Calculations on EuBi2O4Cl (P4/mmm) with r²SCAN yield an electron DOS effective mass of 12 m0, a conduction band effective density of states Nc at 300 K of 1e+21 per cm³, a splitting between the lowest CB and the next like-spin CB of 0.71 eV, an effective mass of a hole (m*h) of 6.7 m0, a density of states effective mass of holes of 7.0 m0 and a hole effective density of states (Nv) at 300 K of 4.7e+20 per cm³.

With r²SCAN+rVV10, we obtain for BaAl2As2 (P21/c) a hydrostatic pressure coefficient of the energy gap of 26.4 meV/GPa, a calculated band-gap deformation potential dE_g/d ln V of -1.17 eV, a calculated V(∂Eg^dir/∂V) of -1.41 eV and a modulus of hydrostatic compression of 44.2 GPa.